Compound & Case & Theory & Remark & Result \\
\hline
otherwise H-covered Si(001) with a (2×1) reconstruction & reaction C2H4(g) → C2H4* (addition to dangling bonds; one C atom bonds to each site) at the two atoms of one dimer (bare Si and bare Si), 2.36 nm² surface cell & transition-state theory on HSE06-D3(BJ)//r2SCAN+rVV10 & r2SCAN+rVV10 missed its lab check on barriers & common logarithm of the barrier-crossing frequency per free site, in s⁻¹, from the gas at 1 Torr and 800 °C 4.4; common logarithm of the barrier-crossing frequency per free site, in s⁻¹, from the gas at 1 Torr and 1000 °C 4.1; log₁₀ of the first-order rate constant for reaction from the adsorbed state, in s⁻¹, at 400 °C 11.6; log₁₀ of the first-order rate constant for reaction from the adsorbed state, in s⁻¹, at 600 °C 11.8; log₁₀ of the first-order rate constant for reaction from the adsorbed state, in s⁻¹, at 800 °C 11.9; log₁₀ of the first-order rate constant for reaction from the adsorbed state, in s⁻¹, at 1000 °C 12.0 \\
amorphous SiO2 with 4.1 OH per nm² & reaction O-H* + SiH2I2 → O-SiHI2* + H2 (first ligand exchange), 1.45 nm² cell & transition-state theory on r2SCAN+rVV10 & this method missed its lab check on barriers; a lower path may exist; one patch of a glass that a learned potential made & common logarithm of the reaction rate in s⁻¹ per open site under 1 Torr of reactant gas at 100 °C -7.6; common logarithm of the reaction rate in s⁻¹ per open site under 1 Torr of reactant gas at 200 °C -6.1; common logarithm of the reaction rate in s⁻¹ per open site under 1 Torr of reactant gas at 300 °C -5.1; common logarithm of the reaction rate in s⁻¹ per open site under 1 Torr of reactant gas at 400 °C -4.4; log10 of the first-order rate constant in s⁻¹ for barrier crossing from the adsorbed state at 100 °C -4.2; log10 of the first-order rate constant in s⁻¹ for barrier crossing from the adsorbed state at 200 °C -0.9 \\